When Au2HfO5 in P21/c is calculated with r2SCAN meta-GGA, the calculated E_gap is 1.40 eV.